- Ru(0001), with a quarter layer of O in hcp hollows (2×2), O atom (bonded to Mo) of intact adsorbed MoO2Cl2, coverage 0.99 per nm²: RPBE ΔSCF on r2SCAN+rVV10 geometries (remark: not checked against measurements; at best metastable, as a reacted form is lower) core-level O 1s binding-energy shift (relative to O bonded to Mo in gaseous MoO2Cl2, after adding the adsorbate-free surface's work function) -3.42 eV
- monoclinic InGaZnO4 (indium gallium zinc oxide) [P2/m], substitutional Mg impurity at the Zn site next to a Zn-on-Ga antisite defect, Ga and Zn ordered in rows, charge -1, atom: O with 1 Ga at 1.85 Å, 1 Mg at 1.94 Å and 2 Zn at 1.95 to 2.34 Å, 1.9 Å from the defect: HSE06 ΔSCF on r2SCAN geometries (remark: such values missed their lab check) core-level O 1s binding-energy shift (relative to the same site in the perfect crystal) -1.00 eV, core-level O 1s binding-energy shift (relative to the mean over O's sites in the perfect crystal) -0.93 eV
- amorphous SiO2 on amorphous InGaZnO4, O atom (bonded to 2 Ga at 1.94 to 2.12 Å, 1 Zn at 2.05 Å and 1 In at 2.18 Å; 6.6 Å into the amorphous InGaZnO4 from the interface) in a stack: PBEsol ΔSCF on HSE06 geometries (remark: atoms' shifts narrowly missed their lab check; one small model of the interface) core-level O 1s binding-energy shift (relative to the mean line inside the amorphous InGaZnO4) 0.30 eV, initial-state part of the O 1s shift (relative to the mean line inside the amorphous InGaZnO4) 0.32 eV, final-state (screening) part of the O 1s shift (relative to the mean line inside the amorphous InGaZnO4) -0.02 eV
- amorphous indium gallium zinc oxide with an atomic ratio of In:Ga:Zn = 1:1:4, O atom (of a hydroxyl; neighbours Zn at 2.06 Å (which has 3 O), In at 2.27 Å (6 O), In at 2.34 Å (6 O); H at 0.968 Å; 0.97 Å from the defect) at interstitial H (charge -1; as a hydroxyl; nearest metals Zn at 2.3 Å, In at 2.6 Å, Ga at 2.7 Å, In at 2.8 Å and Ga at 2.8 Å): LAK ΔSCF on r2SCAN geometries (remark: a learned potential made the glass; it may ionize in a larger cell; metals trap two of the electrons, and in HSE06 such forms are almost never as stable as charge +1; without the cell's charged background, about 0.2 eV higher per unit of positive charge) core-level O 1s binding-energy shift (relative to its element's mean in the defect-free film) 1.58 eV
- Al2O3 on cation-terminated In0.5Ga0.5As(001), O atom (bonded to 2 Al at 1.75 to 1.91 Å and 1 Ga at 2.00 Å; 4.4 Å from the defect's centre; 2.5 Å into the amorphous Al2O3 from the interface) at an As vacancy (charge +1; 1.9 Å into the In0.5Ga0.5As from the interface) in a stack: HSE06 ΔSCF (remark: atoms' shifts narrowly missed their lab check; one small model of the interface; the alloy is an ordered stand-in) core-level O 1s binding-energy shift (relative to the same atom without the defect) 0.81 eV
- pristine (001) facet of C54-type TiSi2, O atom (bonded to 2 Si and Ti of the surface) of reacted O2 (split into 2 × O (on Si and Ti)), θ = 0.64 nm⁻²: RPBE ΔSCF on r2SCAN+rVV10 geometries (remark: not checked against measurements; the thin slab distorts; the surface is metastable, as it has a lower form; other products may be lower) core-level O 1s binding-energy shift (relative to O bonded to 2 H in gaseous H2O, after adding the adsorbate-free surface's work function) -4.89 eV
- Al2O3 on GaAs(001) with Ga termination, O atom (bonded to 2 Al at 1.69 to 1.71 Å with an angle of 157°; 1.9 Å into the amorphous Al2O3 from the interface) in a stack: r2SCAN ΔSCF on HSE06 geometries (remark: atoms' shifts narrowly missed their lab check; one small model of the interface) core-level O 1s binding-energy shift (relative to the mean line inside the amorphous Al2O3) -2.13 eV
- amorphous indium gallium zinc oxide with an atomic ratio of In:Ga:Zn = 5:1:3, O atom (of a hydroxyl; neighbours In at 2.25 Å (which has 6 O), In at 2.33 Å (5 O), In at 2.42 Å (6 O); H at 0.988 Å; 0.99 Å from the defect) at interstitial H (charge -1; as a hydroxyl; nearest metals Zn at 2.6 Å, In at 2.8 Å, In at 2.9 Å, In at 3.1 Å and In at 3.1 Å): LAK ΔSCF on r2SCAN geometries (remark: a learned potential made the glass; metals trap two of the electrons, and in HSE06 such forms are almost never as stable as charge +1; includes a lasting rearrangement of the glass; without the cell's charged background, about 0.2 eV higher per unit of positive charge) core-level O 1s binding-energy shift (relative to its element's mean in the defect-free film) 0.58 eV